Computed values

When the band of the antisymmetric C-H stretch of CH3 bonded to N (the lower in wavenumber of 2 such; 5 modes per cell) at the reacting site after the step B-O-H* + Hf(NMe2)4 → B-O-Hf(NMe2)3* + HNMe2 (earlier: BCl3 binds at O-H and loses Cl as HCl, then H2O replaces the grafted group's Cl with OH, releasing HCl (twice)) on α-cristobalite SiO2(101) with 4.9 single silanols per nm² (1.6 nm² cell) is calculated with r²SCAN+rVV10 (remark: such values missed their lab check in r2SCAN+rVV10; the product may have lower forms), the ω_harm (lowest mode of the band) is 2959 cm-1 and the position of the band's highest-lying mode in the harmonic approximation is 3002 cm-1.